Simulation summary

- reaction Cu(hfac)(vtms)(g) + 2 Al(C2H5)3(g) → CuAl2(s) + vtms(g) + 3/5 CHCCHCCF2(g) + 6 C2H4(g) + 2 CO(g) + 1/2 H2(g) + 24/5 HF(g), hfac: hexafluoroacetylacetonate, vtms: vinyltrimethylsilane, SiC5H12: optB88-vdW//rev-vdW-DF2 (remark: this method missed its lab check, putting depositions too far uphill) electronic reaction energy 7.41 eV, reaction free energy with each gas at 1 bar (200 °C) -1.83 eV, reaction free energy with each gas at 1 bar (300 °C) -3.58 eV, reaction free energy with each gas at 1 bar (400 °C) -5.31 eV
- heavily zinc-doped BAs (F-43m, 2.3×10²¹ dopant atoms/cm³ on 6.25% of the boron sites), periodic charge-neutral doping, pristine r2SCAN lattice constants, SOC not included: HSE06 on r2SCAN geometries (remark: not checked against measurements) Fermi level below the valence band edge (undoped host with as many holes in rigid bands) 0.592 eV, density of states at the Fermi level (undoped host with as many holes in rigid bands) 6.4e+21 per eV per cm³
- cubic zinc-blende GaN with 8.33% of the cations substituted by Fe, 0 GPa, Ga₄₄Fe₄N₄₈ quasirandom supercell, single configuration: HSE06 on r2SCAN+rVV10 geometries (remark: not checked against measurements; an electronic state is unsure) energy relative to the wurtzite phase 20.7 meV per formula unit
- cubic BP, vanadium at the boron position, each chemical potential set to the energy per atom of the pure element: hybrid DFT (HSE06) (remark: a hybrid suits this metal reservoir poorly; not checked against measurements) formation energy with Fermi level in mid gap 2.91 eV, most stable charge with Fermi level in mid gap 0.00 e, formation energy with Fermi level at valence band top (charge 0) 2.91 eV